Gd2NiSi3 (space group C2221); r2SCAN; net magnetic moment μ: 0.02 μ_B/atom
Zr₅Ta₃N₄ (zirconium tantalum nitride) (space group No. 123); r2SCAN; density ρ: 9.88 g cm⁻³; energy above the lowest-energy combination of other phases: 27 meV/atom; E_coh per atom: 7.25 eV per atom; density of states at the Fermi level: 0.43 per eV per atom
Cu₂BeI₄ (copper beryllium iodide) (space group No. 82); HSE06; theoretical lowest direct bandgap: 3.78 eV
La2Ni17 (space group R-3m); r2SCAN; average volume per atom: 12.8 Å3/atom
Li₅Yb₂BiSb₂ (lithium ytterbium bismuth antimonide) (space group No. 107); r²SCAN+rVV10; average volume per atom: 21.6 Å3/atom
Co5NbO8 (space group R-3m); r2SCAN; density ρ: 5.73 g cm⁻³; E_coh per atom: 5.37 eV per atom; density of states at the Fermi level: 0.42 per eV per atom
KCu2(SO4)2(OH)·H2O (space group Cm); r²SCAN+rVV10; density ρ: 3.51 g cm⁻³; energy above the lowest-energy combination of other phases: -18 meV/atom; E_coh per atom: 4.22 eV per atom
LaPtP (lanthanum platinum phosphide) (space group No. 187); r2SCAN; net magnetic moment μ: 0.00 μ_B/atom